Calculations on silicon-site beryllium in 4H-silicon carbide (#186) (4H polytype, hexagonal (h) Si site, charge -2, no free-carrier scattering, 1e20 defects/cm³, averaged over directions) with r2SCAN + T-matrix and Boltzmann transport (remark: this method missed its lab check on dopants that give free carriers; the defect's scattering is probably a little low; the change in the bonds probably reaches beyond the atoms calculated) yield a drop in κ$_{lat}$ at T = 300 K of 21 % and a 300 K thermal resistivity rise due to defects of 0.61 m K/kW.